Simulation summary

Task: estimate the rev-vdW-DF2 result for Ru(cymene)(chd) adsorbed on Ru(0001) (chd: 1,3-cyclohexadiene, cymene: p-cymene) (remark: this method missed its lab check).
Answer: binding energy to the surface (negative if bound) -1.84 eV and formation energy relative to Ru(s), CH4(g) and H2(g) 14.04 eV